Computed values

Task: estimate the transition-state theory on HSE06-D3(BJ)//r2SCAN+rVV10 with a ωB97M-V cluster correction result for the reaction Si2H6(g) + H* → Si2H5* + H2(g) (exchange with a surface group; the molecule's Si atom gives one of its own H atoms to the leaving group, and takes the surface's) at a surface Si atom on H-covered Si(111) (1.15 nm² cell) (remark: not checked against measurements).
Answer: log10 of the rate constant (s⁻¹) for reaction from the adsorbed state at 800 °C 3.6

Q: What does transition-state theory on ωB97M-V//r2SCAN+rVV10 give for the reaction PH3(g) → PH2* + H* (dissociative adsorption; PH2 goes to the Si atom and H to the Ge atom) at the two atoms of one dimer (bare Si and bare Ge) on otherwise H-saturated Si(001)(2×1) (2.36 nm² cell) (remark: r2SCAN+rVV10 missed its lab check on barriers)?
A: The log10 of the rate constant in s⁻¹ from the adsorbed state at 800 °C is 8.2 and the log10 of the rate constant in s⁻¹ from the adsorbed state at 1000 °C is 8.8.

Q: What does transition-state theory on r2SCAN+rVV10 give for the reaction O-Zr(NMe2)3* + H2O + H2O → O-Zr(NMe2)2(OH)* + HNMe2 + H2O (co-reactant's ligand exchange; following O-H* + Zr(NMe2)4 → O-Zr(NMe2)3* + HNMe2; the grafted Zr is bonded to one O and one OH of the surface) on α-cristobalite SiO2(101) with 4.9 single silanols per nm² (1.63 nm² cell) (remark: this method missed its lab check on barriers; a barrierless path may exist; the products lie above the transition state)?
A: The log10 of the rate constant in s⁻¹ from the adsorbed state at 100 °C is 11.3, the log10 of the rate constant in s⁻¹ from the adsorbed state at 200 °C is 11.5, the log10 of the rate constant in s⁻¹ from the adsorbed state at 300 °C is 11.6 and the log10 of the rate constant in s⁻¹ from the adsorbed state at 400 °C is 11.7.

Q: What does transition-state theory on r2SCAN+rVV10 give for the reaction SiH2* → SiH* + H* (decomposition of an adsorbed fragment; the group's H moves to a surface Ge atom that is bonded to its site) bridging neighbouring atoms of two dimers in one row (Ge and Ge) on otherwise clean Ge(001)-2×1 with an in-plane strain of −1.5% (2.48 nm² cell) (remark: this method missed its lab check on barriers)?
A: The log k (base 10, s⁻¹), 300 °C is 3.6, the log k (base 10, s⁻¹), 400 °C is 5.0 and the log k (base 10, s⁻¹), 500 °C is 6.1.

Task: estimate the transition-state theory on RPBE//r2SCAN+rVV10 result for the reaction N-HfCl3* + NH3 + NH3 → N-HfCl2(NH2)* + NH3·HCl (co-reactant's ligand exchange; following N-H* + HfCl4 → N-HfCl3* + HCl; the grafted Hf is bonded to one N and three NH2 of the surface) on β-Si3N4(0001) with 6.0 NH2 and 6.0 NH per nm² (1.50 nm² cell) (remark: r2SCAN+rVV10 missed its lab check on barriers; the products lie above the transition state).
Answer: log10 of the rate constant in s⁻¹ from the adsorbed state at 100 °C -1.9, log10 of the rate constant in s⁻¹ from the adsorbed state at 200 °C 0.7 and log10 of the rate constant in s⁻¹ from the adsorbed state at 300 °C 2.3

Q: What does transition-state theory on r2SCAN+rVV10 give for the reaction HfCl4 → HfCl3* + Cl* (dissociative adsorption) on bare hexagonal La2O3(0001) (1.20 nm² cell) (remark: this method missed its lab check on barriers; a lower path may exist; the saddle may be that of another motion)?
A: The log10 of the rate constant in s⁻¹ from the adsorbed state at 100 °C is 2.8, the log10 of the rate constant in s⁻¹ from the adsorbed state at 200 °C is 4.8, the log10 of the rate constant in s⁻¹ from the adsorbed state at 300 °C is 6.1 and the log10 of the rate constant in s⁻¹ from the adsorbed state at 400 °C is 7.1.